{"formula": "Lu2SSe2", "sg": "Immm, orthorhombic", "case": "under uniaxial strain of -1% in the [001] direction", "xc": "mTASK", "hole conductivity effective mass (directional harmonic mean) [m_0]": 0.438}